Calculated properties

| compound | symmetry | functional | Ba 5d contribution to N(E_F) in states per eV per Ba atom | Rh 4d contribution to N(E_F) in states per eV per Rh atom |
|---|---|---|---|---|
| BaMgRh | P4/nmm | r2SCAN | 0.63 | 0.34 |